cubic carbon disulfide in Pa-3 | DFT (LDA) | energy relative to the Cmce phase 1170 meV per atom